## the aqueous equilibrium [Au(H2O)4]³⁺ + SO4²⁻ ⇌ [Au(HSO4)(OH)(H2O)2]⁺ + H2O, ligand, in any protonation state: sulfate
r2SCAN-D4/SMD//B3LYP-D4 with no outer waters results
remark: the same calculation in ωB97M-V/SMD missed its lab check; the method's mean absolute error on like measurements is 8.8 log units
base-10 logarithm of the binding constant K at 25 °C: 32.9